crystal & symmetry & theory & result \\
\hline
MgGa2SnN4 & #31 & rev-vdW-DF2 & cell volume per atom 13 Å³/atom \\
Ti4C3 & #12 & DFT-r2SCAN & ρ_calc 4.68 g/cm3; E_hull (compound itself excluded from the hull) 116 meV/atom; atomisation energy per atom 6.77 eV/atom; N(E_F) 0.37 per eV per atom \\
CaGeN2 & I-42d & DFT-r2SCAN & B_0 126 GPa \\
AgAlTeS & #9 & DD-RSH-CAM with spin-orbit coupling & calculated band gap E_g 2.8 eV \\